crystal; space group; system; method; remark; result
monoclinic HfO2; -; substitutional Al impurity at the Hf site paired with a substitutional Nb impurity at the Hf site (Al_Hf–Nb_Hf), defect charge of 0; r2SCAN meta-GGA; such values missed their lab check; "initial-state O 1s core-level binding energy shift relative to the pristine crystal for an atom 2.9 Å from the defect center (higher value of 2 inequivalent site types at that distance) -0.09 eV; initial-state O 1s BE shift vs. pristine bulk (one atom at 3.1 Å from the defect center, lower-valued of 2 distinct environments there) -0.23 eV; initial-state O 1s core-level binding energy shift relative to the pristine crystal for an atom 3.1 Å from the defect center (higher value of 2 inequivalent site types at that distance) 0.43 eV; initial-state chemical shift of the oxygen 1s binding energy for one atom 3.2 Å from the centre of the defect, referenced to the perfect lattice 0.15 eV; initial-state chemical shift of the oxygen 1s binding energy for one atom 3.7 Å from the centre of the defect, referenced to the perfect lattice -0.19 eV; initial-state chemical shift of the oxygen 1s binding energy for one atom 3.8 Å from the centre of the defect, referenced to the perfect lattice 0.21 eV"
β-Si3N4(0001) functionalized with 6.0 NH2 and 6.0 NH per square nanometer; -; reaction N-H* + Zr(OMe)4 → N-Zr(OMe)3* + MeOH (first ligand exchange), periodic cell with a 1.50 nm² cross section; r2SCAN+rVV10; "this method missed its lab check on barriers; the path ends above the lowest product, and the step's own rise may be far lower"; overall energy barrier including desorption (largest rise from any state to a subsequent one) 1.42 eV
tetragonal SiO2; P41212, no. 92; tetragonal α-cristobalite, [110] tension, other five stress components relaxed; DFT (PBEsol); past the first instability in r2SCAN; "true tensile stress at 32.5% strain 35.1 GPa; true tensile stress at 35% strain 39.1 GPa; true tensile stress at 37.5% strain 43.1 GPa; true tensile stress at 40% strain 47.0 GPa; true tensile stress at 42.5% strain 50.8 GPa; true tensile stress at 45% strain 54.3 GPa"
monoclinic ZrO2, space group P21/c, doped with barium (6.25% of cation sites) and containing 3.12% compensating oxygen vacancies; -; polar-phase (111) in-plane lattice, ε_∥ = +2%, this phase in its lowest-energy epitaxial orientation, single quasirandom Zr30Ba2O62 supercell; DFT (PBEsol); "not checked against measurements; the polar phase is strongly distorted"; energy above the polar Pca2_1 film -5.5 meV per formula unit
Cu-for-Al substitution at the Al3Sc(111)‖w-AlN(000-1) (N-terminated) coincidence interface; -; Γ = 1/1.16 atoms/nm², 4:13 interface supercell, twisted by 13.9°, AlN lattice strained 3.2% and 3.2%; RPBE; "not checked against measurements; an idealized interface, with no sites tried inside the AlN"; segregation energy at the most stable site, relative to a substitutional site in bulk Al3Sc (negative = favorable segregation) -0.08 eV
a single Sn adatom on Au(111); -; -; r2SCAN+rVV10; this method missed its lab check on barriers; "E_d (hopping, easiest direction) 0.122 eV; energy barrier for the exchange mechanism with a surface atom 0.716 eV"
gas-phase protonolysis VOCl3 + (CH3)3CNH2 → VO((CH3)3CNH)Cl2 + HCl; -; -; PBE0-D3(BJ)//ωB97X-D3(BJ); the same calculation in ωB97M-V missed its lab check on transition metals' reaction enthalpies; molar reaction enthalpy Δ_rH at T = 298 K -5.0 kJ mol⁻¹
(10-10) surface of fluorinated wurtzite-type ZnO, 11.9 F atoms/nm²; -; ligand transfer F* + Al(NMe2)3 → NMe2* + AlF(NMe2)2, which hands NMe2 to a top Zn atom (originally bonded to 4 F and 1 O), lateral cell area of 1.34 nm²; RPBE//r2SCAN+rVV10; "not checked against measurements; its electronic state is in doubt; the surface is metastable, as it has a lower form"; "initial-state adsorption energy E_ads (negative values indicate binding) -0.85 eV; energy of the adsorbed product state with respect to the separated reactants -0.79 eV; desorption energy of the volatile product -0.07 eV"